First-principles data

Task: estimate the rev-vdW-DF2 result for SiH3CH3 adsorbed on Si-terminated MnP-type RhSi(011) (axes b < a < c) precovered with 8.8 CH3 per nm² (1.58 nm² cell) (remark: the layer rearranges into a lower form than its reference; the search may have missed a lower arrangement of the layer).
Answer: C–H bond length in the adsorbate 1.10 angstrom, C–Si bond length in the adsorbate 1.88 angstrom and length of the longest Si-H bond within the adsorbed species 1.50 angstrom